Computed values

Calculations on Sn4Si4CGe7 (space group P1, No. 1) with r²SCAN yield a length of lattice vector a of 3.998 angstrom, a b of 6.982 angstrom and a c of 13.82 angstrom.
Calculations on Ni substituting for V in ZnV2O4 (space group I41/amd) (1 in 8) with r²SCAN (remark: not the ground state) yield a length of lattice vector a of 5.914 angstrom, a c of 8.375 angstrom and a doped-site bond distance d_avg, averaged over the 6 nearest neighbours of 2.057 angstrom.
Calculations on a substitutional Si impurity at the Ge site in Zr5Ge3 (space group P6_3/mcm, No. 193) (1 in 12) with r²SCAN yield a length of lattice vector a of 8.074 angstrom, a c of 5.616 angstrom, a doped-site bond distance d_avg, averaged over the 11 nearest neighbours of 2.943 angstrom and a ΔV_atom/V_atom of -0.237 %.
Calculations on a substitutional Zn impurity at the Na site in TlNaO2 (space group I4_1/amd, No. 141) (1 in 8) with r²SCAN yield a length of lattice vector a of 4.722 angstrom, a c of 9.545 angstrom, a doped-site bond distance d_avg, averaged over the 6 nearest neighbours of 2.265 angstrom and a ΔV_atom/V_atom of -0.887 %.
Calculations on a substitutional Yb impurity at the Ca site in ordered Sr0.5Ca0.5O2 (space group C2, No. 5) (1 in 9) with r²SCAN yield a length of lattice vector a of 6.986 angstrom, a b of 3.736 angstrom, a c of 7.235 angstrom, a doped-site bond distance d_avg, averaged over the 8 nearest neighbours of 2.392 angstrom and a ΔV_atom/V_atom of 0.085 %.
With r²SCAN, we obtain for a substitutional Cu impurity at the Ru site (site 1 of 4) in Ir3Ru7 (space group P-6m2, No. 187) (14.3% Cu) a length of lattice vector a of 2.708 angstrom, a c of 21.45 angstrom, a doped-site bond distance d_avg, averaged over the 12 nearest neighbours of 2.678 angstrom and a ΔV_atom/V_atom of -0.702 %.
Calculations on S substituting for O in BaCuO6I (space group P312) (2.08% S) with r²SCAN yield a length of lattice vector a of 5.173 angstrom, a c of 5.818 angstrom, a doped-site bond distance d_avg, averaged over the 2 nearest neighbours of 2.336 angstrom and a ΔV_atom/V_atom of 1.112 %.
Calculations on Ga substituting for Si in Sc2Ni2Si (space group Immm) (25% Ga) with r²SCAN yield a length of lattice vector a of 3.952 angstrom, a b of 5.001 angstrom, a c of 7.783 angstrom, a doped-site bond distance d_avg, averaged over the 4 nearest neighbours of 2.412 angstrom and a ΔV_atom/V_atom of 0.823 %.
With HSE, we obtain for Zn4Cd3MgO8 (space group Pm, No. 6) a length of lattice vector a of 5.891 angstrom, a b of 3.372 angstrom and a c of 10.83 angstrom.
With GGA-PBEsol, we obtain for TiTaIr2Co4 (space group Pmm2) a length of lattice vector a of 3.657 angstrom, a b of 3.674 angstrom and a c of 7.368 angstrom.
Calculations on YPSe (space group P2_1/m, No. 11) with GGA-PBEsol yield a length of lattice vector a of 3.820 angstrom, a b of 3.730 angstrom, a c of 8.569 angstrom, a calculated density of 5.411 g/cm³, a mean nearest-neighbour distance of 2.668 angstrom and a mean Se–neighbor distance (5 nearest neighbors) of 2.870 angstrom.
Calculations on a substitutional Zr impurity at the Y site in CrB-type YSi (space group Cmcm, No. 63) (1 in 16) with r²SCAN yield a length of lattice vector a of 4.256 angstrom, a b of 10.52 angstrom, a c of 3.832 angstrom, a doped-site bond distance d_avg, averaged over the 7 nearest neighbours of 2.932 angstrom and a ΔV_atom/V_atom of -1.328 %.